DFT results

Lu2S3 (Ia-3) by r²SCAN → density 6.20 g/cm³, energy above competing phases 8 meV/atom, cohesive energy 5.82 eV/atom [measured: Lu2S3 (rhombohedral, R-3c): density = 6.26 g/cm³ (298 K)]
Ba2Nb4O7 (I4/mmm) by r²SCAN → density 6.68 g/cm³, cohesive energy 6.52 eV/atom, states at Fermi level 0.227 per eV per atom